Ge2 Si1 Sn1 (space group P-4m2) was studied in GGA-PBEsol (remark: without LO-TO splitting), where its highest-frequency Γ mode without LO–TO splitting equals 365 1/cm.
Within GGA-PBEsol, Al1 Ga1 N3 Sc1 (space group P3m1) (remark: without LO-TO splitting) is found to have a highest-frequency Γ mode without LO–TO splitting of 701 1/cm.